We ran r²SCAN+rVV10 on rhombohedral Li2KAsBr6 (space group R-3) and found that its ⟨V_Bader⟩(K) is 22.4 Å^3, its ⟨V_Bader⟩(Li) is 3.8 Å^3, its ⟨V_Bader⟩(As) is 15.6 Å^3 and its ⟨V_Bader⟩(Br) is 37.8 Å^3.
We ran DFT (r2SCAN) on hexagonal CaNi2Pt3 intermetallic (space group P6/mmm) and found that its ⟨μ_spin(Ni)⟩ including induced moments is 0.52 Bohr magnetons.
We ran DFT (r2SCAN) on cubic NiPt2S4 (nickel platinum sulfide) (space group Fd-3m) and found that its NN Ni–S separation is 2.20 Å and its NN Pt–S separation is 2.40 Å.
When Pd4Cu5Si (space group P-1) is calculated with DFT (r2SCAN), the density of states at the Fermi energy is 0.26 per eV per atom.
We ran r²SCAN+rVV10 on hexagonal SnAsSe3 (space group P6_3mc) and found that its Bader partial charge averaged over Sn sites is 1.09 e, its Bader partial charge averaged over As sites is 0.59 e and its Bader partial charge averaged over Se sites is -0.56 e.
When HfTe2 (space group P63mc) is calculated with r²SCAN+rVV10, the Fermi-level density of states g(EF) in the presence of SOC is 0.22 per eV per atom.
We ran DFT (r2SCAN) on monoclinic NaCr3S5 (sodium chromium sulfide) (space group C2/m) and found that its energy above the convex hull is 18 meV/atom, its cohesive energy Ec is 4.05 eV atom⁻¹ and its theoretical density is 3.37 g/cm^3.
When CuNO3 (space group R-3c) is calculated with hybrid DFT (HSE06), the calculated band gap is 1.58 eV.
We ran DFT (r2SCAN) on trigonal ZnY6Ge2S14 (space group P3) and found that its single-crystal elastic constant C11 is 116 GPa, its single-crystal elastic constant C12 is 43.5 GPa, its single-crystal elastic constant C13 is 54.8 GPa, its single-crystal elastic constant C33 is 63.5 GPa, its single-crystal elastic constant C44 is 42.1 GPa and its single-crystal elastic constant C14 is 4.0 GPa.
When C15H9BrCl2O (space group P-1) is calculated with r²SCAN+rVV10 shifted to the HSE06 gap, the RI (long-wavelength limit) is 1.96, the ion-clamped dielectric constant is 3.83, the refractive index at 589 nm is 2.10, the long-wavelength birefringence is 0.686, the birefringence at a wavelength of 589 nm is 0.930 and the optical absorption edge at 1 μm⁻¹ (direct transitions only) is 3.02 eV.
We ran DFT (r2SCAN) on La4ZrN5 (space group I4) and found that its modulus of rigidity is 69.9 GPa, its elastic modulus is 177 GPa, its Poisson coefficient is 0.27, its theoretical density is 6.91 g/cm^3, its hydrostatic bulk modulus is 125 GPa and its universal anisotropy factor AU is 0.15.
When monoclinic TbP5O14 (space group P2_1/c) is calculated with DFT (r2SCAN), the ⟨V_Bader⟩(Tb) is 13.6 Å^3, the ⟨V_Bader⟩(P) is 2.9 Å^3 and the ⟨V_Bader⟩(O) is 15.6 Å^3.